DFT results

compound & case & method & remark & segregation energy from a substitutional site in bulk W (negative if bound) (most stable site) [eV] \\
\hline
Ti at the Σ3 (111)[1$\bar{1}$0] symmetric tilt grain boundary of bcc W & area per solute atom of 0.70 nm² & RPBE & the same calculation in r2SCAN missed its lab check & 0.10 \\